First-principles data

Calculations on gas-phase negative ion formation via e⁻ + SF2Br → SF2 + Br⁻ with B2GP-PLYP-D3(BJ)//ωB97X-D3(BJ) (remark: not checked against measurements) yield a thermochemical onset at 0 K of -2.70 eV.
Calculations on the dipolar dissociation (DD) channel e⁻ + HfCl2(NH3) → Cl⁻ + [HfCl(NH3)]⁺ + e⁻ (gas phase) with CCSD(T)//ωB97X-D3(BJ) (remark: not checked against measurements) yield a thermochemical onset at 0 K of 7.26 eV.
With B2GP-PLYP-D3(BJ)//ωB97X-D3(BJ), we obtain for the gas-phase dissociative ionization e⁻ + SnF4(NMe3) → SnF4 + NMe3⁺ + 2 e⁻ (remark: not checked against measurements) a thermochemical onset at 0 K of 9.24 eV.
With B2GP-PLYP-D3(BJ)//ωB97X-D3(BJ), we obtain for the gas-phase DEA pathway of W(CO)2(N2) with W(CO)(N2)⁻ as the ionic fragment and CO as the neutral fragment (remark: not checked against measurements) a thermochemical onset at 0 K of 1.33 eV.
With ωB97M-V//ωB97X-D3(BJ), we obtain for the gas-phase ion-pair formation e⁻ + GeCl2(NEt2) → GeCl2⁻ + NEt2⁺ (rearranged) + e⁻ (remark: not checked against measurements) a thermochemical onset at 0 K of 4.80 eV.
Calculations on the reaction SiH2(NH2)(g) + e⁻ → SiH2⁺(g) + NH2(g) + 2e⁻ with B2GP-PLYP-D3(BJ)//ωB97X-D3(BJ) (remark: not checked against measurements) yield a thermochemical onset at 0 K of 12.39 eV.
Calculations on dissociative electron capture by gaseous CClI to give CI⁻ and atomic chlorine with ωB97M-V//ωB97X-D3(BJ) (remark: not checked against measurements) yield a thermochemical onset at 0 K of 1.70 eV.
Calculations on the gas-phase ion-pair formation e⁻ + AsMe2(iPr) → AsMe(iPr)⁺ + CH3⁻ + e⁻ with PBE0-D3(BJ)//ωB97X-D3(BJ) (remark: not checked against measurements) yield a thermochemical onset at 0 K of 10.11 eV.
Calculations on the dipolar dissociation (DD) channel e⁻ + SiCl2BrI → I⁻ + [SiCl2Br]⁺ + e⁻ (gas phase) with ωB97M-V//ωB97X-D3(BJ) (remark: not checked against measurements) yield a thermochemical onset at 0 K of 7.78 eV.
Calculations on the gas-phase ion-pair formation e⁻ + AlH(tBu) → AlH⁻ + tBu⁺ + e⁻ with ωB97M-V//ωB97X-D3(BJ) (remark: not checked against measurements) yield a thermochemical onset at 0 K of 7.84 eV.
With r2SCAN-D4//ωB97X-D3(BJ), we obtain for the gas-phase ion-pair formation e⁻ + InF3(OMe2) → InF3⁻ + Me2O⁺ + e⁻ (remark: not checked against measurements) a thermochemical onset at 0 K of 8.09 eV.
With r2SCAN-D4//ωB97X-D3(BJ), we obtain for the gas-phase dissociative ionization e⁻ + Hf(MeCp)(NMe2)2 → Hf(MeCp)(NMe2) + NMe2⁺ + 2 e⁻ (remark: not checked against measurements; a ground state's spin is unsure; the ion is taken intact, though it has a lower isomer) a thermochemical onset at 0 K of 12.51 eV.
With CCSD(T)//ωB97X-D3(BJ), we obtain for e + NiOF → O + NiF+ + 2e (dissociative ionization, gas phase) (remark: not checked against measurements; a large triples correction) a thermochemical onset at 0 K of 13.39 eV.
Calculations on the gas-phase dissociative electron attachment e⁻ + CF3CHFCHF2 → CF3CHF⁻ + CHF2 (parent molecule: 1,1,1,2,3,3-hexafluoropropane) with PBE0-D3(BJ)//ωB97X-D3(BJ) (remark: not checked against measurements) yield a thermochemical onset at 0 K of 2.39 eV.
Calculations on dissociative electron capture by gaseous C2H3 to give CH2C⁻ and atomic hydrogen (parent molecule: vinyl radical) with PBE0-D3(BJ)//ωB97X-D3(BJ) (remark: not checked against measurements) yield a thermochemical onset at 0 K of 2.88 eV.
Calculations on the gas-phase DEA pathway of V(NH2)4 with V(NH2)3⁻ as the ionic fragment and NH2 as the neutral fragment with r2SCAN-D4//ωB97X-D3(BJ) (remark: not checked against measurements) yield a thermochemical onset at 0 K of 3.11 eV.